Computed values

Al0.25Ga0.75As/GaAs(001) with the Al0.25Ga0.75As coherently strained to the substrate, Ga atom (bonded to 4 As at 2.44 to 2.49 Å; 2.5 Å from the defect's centre; 6.3 Å into the Al0.25Ga0.75As from the interface) at interstitial H (charge -1; 4.8 Å into the Al0.25Ga0.75As from the interface) in a stack | hybrid DFT (HSE06) (remark: one small model of the interface; the alloy is an ordered stand-in) | intrinsic-atomic-orbital (IAO) charge of Ga (ground state) 0.11 e